Formula	Symmetry	System	Theory	Remark	Result	experiment
FeCo3Ge	R3m	-	r²SCAN	-	volume 11.5 Å³/atom	-
Sr2Ti3O8	Cmmm	-	r2SCANh	-	formation energy -3.41 eV/atom	-
Cu2SiO3	Cmc2_1	-	HSE06 with spin-orbit coupling where it matters, over all directions	-	mean electron effective mass 0.72 m_e	-
ZrFe3Si2	C2/m	-	r²SCAN	-	mean ε2 of the transitions between bands from 800 to 2500 nm 42.5; mean absorption of a small sphere in water from 700 to 1350 nm 5.0 μm² per μm³; mean absorption of a small sphere in water from 400 to 700 nm 15.0 μm² per μm³	-
monoclinic Ba2MgSi2O7	-	-	r2SCAN+rVV10	-	formation energy -3.27 eV/atom	-
tetragonal CaTiO3	I4/mcm	-	r2SCAN with the gap of HSE06, with independent particles	-	highest principal refractive index at 450 nm 2.39	-
double perovskite La2MgTiO6	-	-	r2SCAN+U	-	share of the heat-carrying phonons' scattering that is by four-phonon collisions at 300 K by the Boltzmann equation in r2SCAN+U 5.6 %	-
CaGeN2	I-42d	(102) surface	r²SCAN	-	surface energy 1.61 J/m2	-
CaZr(BO3)2	R-3	-	r²SCAN	-	density 3.64 g/cm³; energy above competing phases 9 meV/atom; cohesive energy 6.89 eV/atom	-
Ca3GaAs3	Pnma	-	r²SCAN	-	lattice thermal conductivity in r2SCAN at 300 K in the best direction 3.06 W/(m K)	-
MgVO3	Cmcm	temperature: 300, mass of: O, mass: 64.0	Boltzmann equation in r2SCAN+U, with O's mass set to 64	without scattering by spins	mean lattice thermal conductivity at 300 K by the Boltzmann equation in r2SCAN+U, with one element's mass changed 8.19 W/(m K); lattice thermal conductivity in its best direction at 300 K by the Boltzmann equation in r2SCAN+U, with one element's mass changed 10.03 W/(m K); lattice thermal conductivity in its worst direction at 300 K by the Boltzmann equation in r2SCAN+U, with one element's mass changed 6.48 W/(m K); ratio of the best direction's lattice thermal conductivity to the worst's at 300 K by the Boltzmann equation in r2SCAN+U, with one element's mass changed 1.55; mean lattice thermal conductivity with one isotope of each element at 300 K by the Boltzmann equation in r2SCAN+U, with one element's mass changed 8.23 W/(m K); lattice thermal conductivity along a at 300 K by the Boltzmann equation in r2SCAN+U, with one element's mass changed 8.05 W/(m K)	-
Nb3Ir	Pm-3n	-	r²SCAN	-	bulk modulus 234 GPa	-
BaSr3Bi2O	I4mm	-	r2SCAN's bands fitted to HSE06's (with spin-orbit coupling)	-	band gap of the bands used, in HSE06 with spin-orbit coupling 0.68 eV	-
Hf3Te2	I4/mmm	-	G0W0 from r2SCAN	-	lifetime of electrons at 2 eV by G0W0 4.9 fs; inelastic mean free path of electrons at 2 eV by G0W0 1.91 nm; inelastic mean free path of electrons at 5 eV by G0W0 0.6 nm; lifetime of holes at 2 eV by G0W0 3.6 fs; inelastic mean free path of holes at 2 eV by G0W0 1.0 nm	-
CaSnSe2	P4/mmm	-	r2SCAN+rVV10	-	volume 26.4 Å³/atom	-
Zr6N5	C2/m	(131) face	r²SCAN	-	surface energy 1.56 J/m2	-
MgZr4N5	R-3m	-	r2SCAN, for the best-conducting or the mean polarisation	-	energy of the lowest plasmon for the best-conducting or the mean polarisation 2.45 eV	-
Y2Mo2C3	C2/m	-	r²SCAN	-	share of the positive part of the expansion at 300 K that modes with a negative Grüneisen parameter cancel, by r2SCAN 0.00 %; mean linear thermal expansion at 300 K in the full quasi-harmonic approximation by r2SCAN 5.9 10⁻⁶/K	-
Ba3Ge2Sb4	P21/c	-	HSE	-	least vertical distance from the electrons' band to the next, near its edge, in HSE06, up to 5 eV 0.00 eV	-
cubic BAs	F-43m	-	DD-r2SCANH with spin-orbit coupling	-	theoretical band gap 1.81 eV	band gap 1.8 eV (approximate value)
Hf4AlC2	Cmcm	-	r2SCAN with the coupling to phonons	-	Sommerfeld coefficient γ in r2SCAN 8.58 mJ/(mol K²)	-
Ag2InGaSe4	I-4	-	r2SCAN+rVV10	-	volume 26.1 Å³/atom	-
Hg2Ge2Sb3P	C2	-	r2SCAN+rVV10	-	bulk modulus 55 GPa	-
Mg2ZnSe2S	Cmc2_1	-	perturbation theory (r2SCAN)	-	electronic permittivity, as AMSET was given it 4.6	-
NaBi2FeO6	R3	-	r2SCAN+U	-	volume 13.5 Å³/atom	-
Ba3ZnGa	Cmcm	-	isotropic Eliashberg theory in r2SCAN	-	superconducting temperature by isotropic Eliashberg theory 0.0 K	-
BaMn2P2	I4/mmm	-	r²SCAN	-	net magnetic moment 0.00 μB/atom	-
Sr4GaSi3	Pmm2	-	GGA-PBEsol	-	shear modulus 30 GPa; Young's modulus 74 GPa	-
Fe2NiB	Pnma	(201) face	r²SCAN	perhaps lowered by a distortion	surface energy 2.48 J/m2	-
MgCd2O3	Cmc2_1	-	r²SCAN	-	volume 14.6 Å³/atom	-
AgPt2Se2S2	P2/m	-	HSE	-	theoretical least direct gap 1.04 eV	-
TaRu2	Pnma	(001) face	r2SCAN+rVV10	-	work function 4.52 eV	-